Computed values

- shorted capacitor of wurtzite AlN (0001) on Pt(111) and under Ti-ended TiN(111), 8 cation planes thick, fcc Pt and rock-salt TiN strained to fit the film, abrupt single-domain model, at the top electrode: TASK on r²SCAN+rVV10 geometries (remark: the same calculation in r2SCAN+rVV10 missed its lab check; an electrode reconstructed; includes any change in the interface's bonding) change in electron Schottky barrier height on polarization reversal (P away from minus toward the electrode) -0.61 eV
- hydroxylated (101) surface of α-cristobalite SiO2, 4.9 OH nm⁻², all single silanols, reaction O-Zr(NEtMe)3* + O3 → O-Zr(NEtMe)2(NMeCHMe-OOOH)* (oxidant's insertion; following O-H* + Zr(NEtMe)4 → O-Zr(NEtMe)3* + HNEtMe; the grafted Zr is bonded to one O and one OH of the surface), 1.63 nm² surface cell: transition-state theory on r²SCAN+rVV10 (remark: not checked against measurements; a higher saddle may lie on the way; a spin crossing wasn't calculated; an electron probably moves on adsorption; its electronic state is in doubt; one determinant describes ozone poorly; the surface has already gained unpaired spins) log10 of the rate constant in s⁻¹ from the adsorbed state at 100 °C 6.4, log10 of the rate constant in s⁻¹ from the adsorbed state at 200 °C 7.8, log10 of the rate constant in s⁻¹ from the adsorbed state at 300 °C 8.7, log10 of the rate constant in s⁻¹ from the adsorbed state at 400 °C 9.4
- Cl-terminated Si(100)-(2×1), one Cl per dimer atom, etch step (*Si)SiCl3 + Br(g) → *Si• + SiBrCl3(g) (Br• breaking the last Si-Si back bond; once the site has reacted with 2 Cl2), 1.18 nm² surface cell: HSE06-D3(BJ)//r²SCAN+rVV10 with a ωB97M-V cluster correction (remark: r2SCAN+rVV10 missed its lab check on barriers; a lower path may exist; includes the strain of a crowded layer; semilocal DFT tends to lower or remove radicals' barriers) E(TS) − E(adsorbed state) 0.82 eV
- SeZn, boron substituting for selenium (BSe), charge state -1, 2 unpaired electrons: HSE (remark: its small supercell probably lowers the symmetry; from a small supercell, whose images affect the defect strongly) B self-force constant along the softest principal axis 5.6 eV/Å², on-site force constant of B along the intermediate principal axis 5.6 eV/Å², maximum principal value of the onsite force-constant tensor Φii of the boron atom 12.7 eV/Å²
- amorphous indium gallium zinc oxide with an atomic ratio of In:Ga:Zn = 1:3:6, O atom (bonded to 1 In and 2 Ga at 1.83 to 2.31 Å), defect-free, melt-quenched sample 8: r²SCAN with semicore states (remark: such values missed their lab check; a learned potential made the glass) ¹⁷O QCC (C_Q) 5.38 MHz
- m-O2Zr, scandium–carbon defect pair (ScZr–CO), charge 0, spin 1/2, on the O site with 3 Zr at a mean 2.09 Å, about C1 symmetry, nucleus: O with 4 Zr at 2.12 to 2.30 Å, 2.64 Å from the atom with the most spin: HSE (remark: this charge is never the stable one) p contribution to the site's PAW-sphere spin magnetisation 0.022 electrons
- hafnon (HfO4Si), phosphorus–boron defect pair (PSi–BSi), charge +1, spin 1/2, about Cs symmetry, nucleus: Hf with 8 O at 2.07 to 2.34 Å, 3.91 Å from the atom with the most spin: r²SCAN on HSE06 geometries local spin population from Voronoi analysis -0.001 electrons
- (2×1)-O on W(110), 0.5 ML, threefold hollow adsorption, band of the umbrella of CH3 bonded to Si (3 modes per cell) at the reacting site after the step SiMe3(NMe2) → SiMe3* + NMe2*, cell area 1.1 nm²: r²SCAN+rVV10 (remark: such values missed their lab check in r2SCAN+rVV10; the product may have lower forms) harmonic vibrational frequency of the band's lowest mode 1261 1/cm, max. harmonic freq. in the band 1272 1/cm
- amorphous InGaZnO4 (cooled at 3 K/ps), O atom (neighbours Ga at 1.79 Å (which has 4 O), In at 2.08 Å (6 O), In at 2.19 Å (6 O)), defect-free, quenched sample 7, 1 eV broadening, energy scale calibrated to ZnO's measured peak: r²SCAN with a full core hole (remark: not checked against measurements; a learned potential made the glass) O K-edge XAS peak cross-section (1st of 3 peaks) 0.95 Mb, σ_abs at O K-edge peak 2 of 3 0.84 Mb, σ_abs at the 3rd of 3 O K-edge peaks 0.45 Mb
- single interstitial Ru atom in a-Ta3N5, charge q = 0, average of all cells: r²SCAN (remark: a learned potential made the glass) Bader charge on the ruthenium (Ru) atom before migration 0.51 e, initial-state total magnetic moment for migration 0.0 Bohr magnetons, nearest-neighbour distance of Ru in the initial state of migration 2.03 Å, elastic strain energy of the glass network at the start of migration 1.73 eV
- OZn, vacancy–copper defect pair (VZn–CuZn), total magnetization (μB): 2 for q = -1, 1 for q = -2, metastable minimum for q = -1: HSE06 + one-dimensional multiphonon theory (remark: the carrier changes its orbital on the way; from an extrapolated curve; such values missed their lab check badly, and real capture can be far faster) direct multiphonon hole capture cross-section at 300 K, charge state -2 1.3e-14 cm², direct multiphonon hole capture cross-section at 150 K, charge state -2 1.2e-14 cm², direct multiphonon hole capture cross-section at 450 K, charge state -2 1.7e-14 cm², hole trapping coefficient at 300 K via direct multiphonon emission, trap charge state -2 prior to capture 1.2e-07 cm³/s, activation energy of the hole capture cross section near 300 K for charge state -2 0.01 eV
- F on O's site in amorphous In-Ga oxide (In:Ga = 3:1), mean over sites: HISS (remark: a learned potential made the glass; not checked against measurements; a lower hop is often missed; one hop doesn't show how mobile it is) lowest energy barrier for one F jump between sites at charge state +1 1.77 eV
- reaction Rh(cyclo[CH2CH2CHCHCH2CHCHCH])(EtCp)* → Rh(EtCp)* + cyclo[CH2CH2CHCHCH2CHCHCH]* on Rh(100): r²SCAN+rVV10//rev-vdW-DF2 (remark: the same calculation in rev-vdW-DF2 missed its lab check; a bond is so stretched that an adsorbate may be little more than its pieces; close to its periodic image, so may depend on the cell's size; the barrier may be far too high, as the path may not begin at the reactant's lowest pose; the path may not begin at the reactant's pose; DFT didn't follow the whole path; the saddle is mainly another motion than the bond's breaking) reaction barrier measured from the adsorbed reactant 0.50 eV
- CF4 on clean Al(111), intact molecule, surface coverage 0.91 nm^-2: rev-vdW-DF2 (remark: the same calculation in r2SCAN+rVV10 missed its lab check) adsorption energy E_ads (negative = exothermic) -0.13 eV
- N_i point defect near the SiO2-on-Si3N4 interface, on the amorphous SiO2 side of interface 2 at 1.1 Å, 1 N + 1 Si neighbours in the +1 state and 3 Si in the -3 state: r²SCAN (remark: one site in one model; a metastable level in HSE06; its depth differs with its charge; the same calculation in HSE06 missed its lab check) defect level (+1/0) above EV of a-Si3N4 0.49 eV
- vacant arsenic site near the boundary between the Al2O3 overlayer and gallium-terminated GaAs(001), 1.7 Å deep in GaAs, measured from interface 1 (upper cation-terminated (001) face of GaAs against Al2O3), 4 Ga neighbours: HISS (remark: one site in one model; the defect moves or rebonds away from this site; includes a wider rearrangement of the stack; a lower state of another sort isn't counted; not converged with the cell's size; the same calculation in HSE06 missed its lab check) effective correlation energy U_eff at charge state +2 0.37 eV, effective correlation energy U_eff at charge state +1 1.16 eV, effective correlation energy U_eff at charge state 0 0.02 eV
- O vacancy with 2 added H atoms near the amorphous La2O3/amorphous HfO2 interface, at a depth of 0.5 Å in amorphous HfO2 from interface 1: r²SCAN (remark: one site in one model; a metastable level in HSE06; the glass itself may hold the carrier; includes a wider rearrangement of the stack; its depth differs with its charge; the same calculation in HSE06 missed its lab check) defect level (+2/+1) above EV of a-La2O3 3.65 eV
- single interstitial Ir atom in a-Sc2O3, q = +1, ensemble mean over amorphous models, lowest-energy site in each: r²SCAN (remark: this method missed its lab check; a learned potential made the glass) dNN of Ir 2.00 Å
- elementary step Al(C2H5)3* → Al(C2H5)2* + C2H5* on the Al-terminated D0₂₃-ZrAl3(110) slab: r²SCAN+rVV10//rev-vdW-DF2 (remark: the same calculation in rev-vdW-DF2 missed its lab check; it probably has a faster way to split; the saddle is mainly another motion than the bond's breaking; a reactant or product has no intact minimum; further bonds break past the saddle) reaction barrier measured from the adsorbed reactant 0.02 eV, energy of the activated complex relative to the reactant in the gas phase -1.52 eV
- reaction Cu(Me-amd)* → Cu* + Me-amd* on Al-terminated θ-CuAl2(001) precovered with 15.7 Al per nm², 1.46 nm² cell, Me-amd: N,N'-dimethylacetamidinate: optB88-vdW//rev-vdW-DF2 (remark: the same calculation in rev-vdW-DF2 missed its lab check on clean surfaces' barriers; the clean surface was searched harder than the layer; the clean surface's value is doubtful) coverage-induced shift of the transition-state energy from its clean-surface value, both relative to the gas phase -0.14 eV
- bilayer of α-In2Se3-type Al2Se3 (fourfold side down) in AbBcA CaAbC stacking, stacking listed bottom to top, anions in uppercase: optB86b-vdW (remark: not checked against measurements; rough, as the gap is nearly or fully closed; sensitive to the choice of valence shells) E − E(AbBcA BcCaB) 6.28 meV per unit cell, perpendicular distance between facing atomic planes of neighbouring layers 3.290 Å
- hexagonal La2O3, strontium–silicon defect pair (SrLa–SiLa), charge -2, C1 symmetry, local vibrational mode: the highest of 2, mainly a stretch of O-Si: r²SCAN (remark: the structure may be metastable in r2SCAN) fraction of the mode's kinetic energy on one O atom 1.71 Å from the defect Si atom 0.59, fractional contribution of the defect's silicon atom to the kinetic energy of the mode 0.34, angle between the c axis and the displacement of the defect Si atom 53 °
- interstitial O near the interface of HfO2 on Si(001), 0.6 Å into the Si from interface 2, the lower (001) face of Si against HfO2, bonded to 2 Si at charge +2, bonded to 2 Si at charge 0: HSE (remark: one site in one model; this method missed its lab check) A_iso(29Si) of the atom with the highest spin population, q = +1 -336.6 MHz
- CuCl(110), reaction Cu(PMe3)* + Cl* → Cu vacancy + CuCl(PMe3)(g) at a top Cu atom (originally bonded to 3 Cl), 1.60 nm² cell: rev-vdW-DF2//r²SCAN+rVV10 (remark: not checked against measurements; the whole slab distorted, so it may not be the real surface) energy required for desorption of the etch product 1.65 eV
- *SiH3N(CH3)2 decomposition to *N(CH3)2 + *SiH3 over the Si-terminated (10-12) facet of NbSi2 already covered by 9.1 Cl adatoms per nm², surface cell area 1.53 nm²: harmonic transition-state theory on r²SCAN+rVV10//rev-vdW-DF2 (remark: the same calculation in rev-vdW-DF2 missed its lab check on clean surfaces' barriers; the surface itself rearranges; an adsorbed state may be short-lived; the layer has a lower arrangement that the search missed; the layer rearranges into a higher form than its reference, and a lower one may exist; the search may have missed a lower arrangement of the layer; may include a further rebuilding of the surface; may be too fast, as any rise to the separated fragments isn't counted) log₁₀ of the forward rate constant kf (s⁻¹) at 200 °C -3.8, log₁₀ of the forward rate constant kf (s⁻¹) at 300 °C -1.5, log₁₀ of the forward rate constant kf (s⁻¹) at 400 °C 0.2
- the reaction TiCpCl3* → Ti(cyclo[CCHCHCHCH])Cl3* + H* on Al-terminated Al3Ti(110) precovered with 8.6 Cl per nm², 1.4 nm² cell: rev-vdW-DF2 (remark: the surface itself rearranges; the layer rearranges into a higher form than its reference, and a lower one may exist; may include a further rebuilding of the surface; the layer is metastable) TS C···H distance (bond cleavage) 1.49 Å, ν‡ (magnitude of the imaginary frequency, fixed slab) 1246 1/cm, net Bader charge of the adsorbate at the transition state -0.90 e, change in forward activation energy on including zero-point energy -0.18 eV
- the reaction C2H5* → C2H4* + H* on Al-terminated NiAl(100): harmonic transition-state theory on RPBE//rev-vdW-DF2 log₁₀ of the forward rate constant kf (s⁻¹) at 200 °C 1.1, log₁₀ of the forward rate constant kf (s⁻¹) at 300 °C 3.0, log₁₀ of the forward rate constant kf (s⁻¹) at 400 °C 4.3, log10 of the reverse rate coefficient in s⁻¹ per surface site at 300 °C, for unit coverages of the reacting species 0.3
- the gas-phase dissociative ionization e⁻ + VH(vinyl)3 → V(vinyl)3⁺ (rearranged) + H + 2 e⁻: r²SCAN-D4//ωB97X-D3(BJ) (remark: not checked against measurements) reaction threshold energy from thermochemistry at 0 K 8.39 eV
- 4H-SiC(0001), with one H on each top Si atom, etch step (*C)3Si• + F2(g) → (*C)3SiF + F(g) (the dangling bond taking F from F2), 0.98 nm² cell: rev-vdW-DF2//r²SCAN+rVV10 (remark: not checked against measurements; on the hexagonally stacked one of this polytype's two terraces; other bonds change too) ΔE_rxn with reactants and products at infinite separation -4.41 eV, energy of reaction from infinitely separated reactants to surface-bound products prior to desorption -6.87 eV, desorption energy of the gas-phase product 2.47 eV
- reaction Mo((CH3)3CN)2(N(CH3)2)2* → Mo(CH3C(CH2)(CH3)N)((CH3)3CN)(N(CH3)2)2* + H* on Si-terminated tetragonal MoSi2(112) precovered with 4.8 Cl per nm², surface cell area 1.65 nm²: RPBE//rev-vdW-DF2 (remark: the surface itself rearranges; the layer rearranges into a higher form than its reference, and a lower one may exist; it binds differently on the clean surface) coverage-induced shift of the transition-state energy from its clean-surface value, both relative to the gas phase 3.41 eV
- In-Zn-O in the amorphous phase (In:Zn at. ratio 1:1), H atom (of a hydroxyl; nearest O at 1.001 and 1.60 Å; its O has Zn at 2.01 Å (which has 3 O), In at 2.17 Å (5 O)) at an O vacancy holding two H (charge +2; as one H on metal and a hydroxyl; the missing O was bonded to 3 In and 1 Zn; nearest metals Zn at 1.8 Å, In at 2.2 Å, In at 2.3 Å, In at 2.8 Å and In at 3.0 Å): LAK on r²SCAN geometries (remark: such values missed their lab check, which had only other elements; a learned potential made the glass) ²H C_Q 0.185 MHz, asymmetry ηQ of the quadrupole coupling tensor 0.07
- copper diffusion in the Ir lattice: r²SCAN (remark: this method missed its lab check) diffusion activation energy Q, including any defect formation 4.02 eV